r²SCAN predicts that Pd4Si (Cmmm) has a mean atomic volume of 15.2 A^3/atom.